[MACE-MPA-0 (machine-learned potential)] Cu2AgIn4 (R-3m): cell volume per atom = 21.7 Å³ per atom